Computed values

PBEsol at r2SCAN's lattice predicts that the vacancy-H pair (V_{O}–Hᵢ) in cuprite red copper oxide (defect charge -1, point group C2v) has a mean distance from H to 2 Cu neighbours (for the defect's H, 72-site cell, one k-point) of 1.691 Å.